Computed values

Compound, Space group, System, Method, Result
tetragonal GaAlSb2 (gallium aluminum antimonide), No. 115, "(112)-oriented surface, outermost layer GaAlSb2, subsurface GaAlSb2", r2SCAN+rVV10, outer atoms move out from slab middle (Sb) 0.27 Å; outer atoms move out from slab middle (Ga) -0.52 Å; outer atoms move out from slab middle (Al) -0.51 Å
Heusler Rh2MnSn, Fm-3m, "(100) surface, ending in half a plane of MnSn over 2 Rh", r²SCAN, outer atoms move out from slab middle (Mn) -0.15 Å; outer atoms move out from slab middle (Sn) -0.13 Å
inverse spinel copper(II) gallate, No. 74, "(100)-oriented surface, outermost layer half a plane of CuO2, subsurface Ga2O2", r²SCAN, outer atoms move out from slab middle (Cu) -0.36 Å
orthorhombic WMn2B4 (tungsten manganese boride), No. 71, "(001)-oriented surface, outermost layer Mn, subsurface B", r²SCAN, outer atoms move out from slab middle (Mn) 0.06 Å
orthorhombic Sr3Al2N4 (strontium aluminum nitride), No. 52, "(010)-oriented surface, outermost layer half a plane of SrAl, subsurface N", r²SCAN, outer atoms move out from slab middle (Sr) -0.19 Å; outer atoms move out from slab middle (Al) -1.06 Å
cubic Mg3HgTe4 (magnesium mercury telluride), No. 215, "(100)-oriented surface, outermost layer half a plane of Mg, subsurface 2 Te", r2SCAN+rVV10, outer atoms move out from slab middle (Mg) -2.82 Å
tetragonal MgGa2O4 (magnesium gallium oxide), No. 91, "(110)-oriented surface, outermost layer half a plane of Ga, subsurface MgGaO4", r²SCAN, outer atoms move out from slab middle (Ga) -1.21 Å
zinc-blende CdSe, F-43m, "(100) surface, ending in half a plane of Cd over Se", r2SCAN+rVV10, outer atoms move out from slab middle (Cd) -1.32 Å